Computed values

With r2SCAN, we obtain for Al2SeSTe (space group Cc) a formation energy of -1.0 eV/atom.
With LDA, we obtain for V2TiMoS8 (space group Pmm2) (remark: doubtful: it includes the strain energy of another functional's geometry) a formation energy of -1.1 eV/atom.
With optB88-vdW, we obtain for monoclinic Ba2TiO4 (remark: doubtful: it includes the strain energy of another functional's geometry) a formation energy of -3.4 eV/atom. In the lab, it shows a formation enthalpy of -3.333 eV/atom (298 K).
With r2SCAN, we obtain for LaAuGa6 (space group P4/mmm) a formation energy of -0.5 eV/atom.
Calculations on Pt2SeS (space group P42) with WC (remark: doubtful: it includes the strain energy of another functional's geometry) yield a formation energy of -0.2 eV/atom.
With r2SCAN+rVV10+SOC, we obtain for LaGaAl3 (space group I4mm) (remark: doubtful: it includes the strain energy of another functional's geometry) a formation energy of -0.5 eV/atom.
With TM, we obtain for La4SnPb3O4 (space group I4mm) a formation energy of -2.2 eV/atom.
With PET-OMat-S (machine-learned potential), we obtain for NbRhPt3 (space group Cmcm) a formation energy of -0.5 eV/atom.
With PBEsol, we obtain for AgSbSe3 (space group C2/m) a formation energy of -0.1 eV/atom.
Calculations on LiScI4 (space group C2/m) with MS2 (remark: doubtful: it includes the strain energy of another functional's geometry) yield a formation energy of -1.4 eV/atom.
Calculations on TaIrCu4 (space group F-43m) with PBEsol yield a formation energy of -0.1 eV/atom.
Calculations on Hf11ZrFe2Ni2 (space group Amm2) with r2SCAN (remark: doubtful: it includes the strain energy of another functional's geometry) yield a formation energy of -0.1 eV/atom.
With PET-OMat-S (machine-learned potential), we obtain for BeAg2SnS4 (space group I-42m) a formation energy of -0.4 eV/atom.
With r2SCAN, we obtain for Hf3CP (space group Cmcm) a formation energy of -1.2 eV/atom.
With HSE06, we obtain for NiV2O6 (space group Amm2) a formation energy of -2.1 eV/atom.
Calculations on Cu2ZnGeTe3Se (space group Cm) with PET-MAD-S 1.6 (machine-learned potential) yield a formation energy of -0.3 eV/atom.
With PBEsol, we obtain for MgTl2ZnF6 (space group P4/mmm) a formation energy of -2.4 eV/atom.
With MACE-MPA-0+D3(BJ) (machine-learned potential), we obtain for SnBi2PbO6 (space group R3) a formation energy of -1.5 eV/atom.
With r2SCAN, we obtain for V4Cr3 (space group Cm) a formation energy of 0.1 eV/atom.
With RPA@r2SCAN, we obtain for TiCu3AgAl (space group Amm2) a formation energy of -0.1 eV/atom.
With HSE06, we obtain for Mg5Cu (space group P-62m) (remark: doubtful: it includes the strain energy of another functional's geometry) a formation energy of 0.0 eV/atom.
With r2SCAN, we obtain for Rb2CdSn (space group Cmcm) a formation energy of -0.3 eV/atom.
With HSE06, we obtain for Sc5Ga2N7 (space group C2/m) a formation energy of -1.5 eV/atom.
With SCAN+rVV10, we obtain for VCo5 (space group Cmmm) (remark: doubtful: it includes the strain energy of another functional's geometry) a formation energy of -0.1 eV/atom.
With MS-PBEl, we obtain for BaCaPb4 (space group Pnma) (remark: doubtful: it includes the strain energy of another functional's geometry) a formation energy of -0.4 eV/atom.
With MACE-MPA-0 (machine-learned potential), we obtain for BaSr2Ag12 (space group Fmmm) a formation energy of -0.2 eV/atom.
Calculations on PbS2 (space group Pa-3) with mBEEF (remark: doubtful: it includes the strain energy of another functional's geometry) yield a formation energy of -0.3 eV/atom.
Calculations on ZrAu2Al2 (space group P4/nmm) with HSE06 (remark: doubtful: it includes the strain energy of another functional's geometry) yield a formation energy of -0.5 eV/atom.
With r2SCAN, we obtain for HfZr3Ti4N8 (space group R3m) a formation energy of -1.9 eV/atom.
With PET-OMat-S (machine-learned potential), we obtain for PdNi2Ge2 (space group Pm) a formation energy of -0.3 eV/atom.
Calculations on Hf4Pt4AlInSb2 (space group I-4) with PBEsol yield a formation energy of -1.0 eV/atom.
Calculations on Ti4IrAu (space group P4/mmm) with BLYP (remark: doubtful: it includes the strain energy of another functional's geometry) yield a formation energy of -0.5 eV/atom.